crystal  system  functional  Bader charge of the reacting La atom at the transition state [e]  Bader charge of the reacting F atom at the transition state [e]  Bader charge of the reacting Hf atom at the transition state [e]  Bader charge of the reacting Cl atom at the transition state [e]
LaF3 (0001)  ligand transfer F* + HfCl4 → Cl* + HfFCl3, which hands Cl to a top La atom (originally bonded to 9 F), surface area of 1.33 nm² per cell  r²SCAN+rVV10  2.35  -0.78  2.61  -0.71